{"compound": "Cu2S5Y2Zn", "space_group": "Cm", "method": "HSE06", "computed bandgap energy [eV]": 2.23}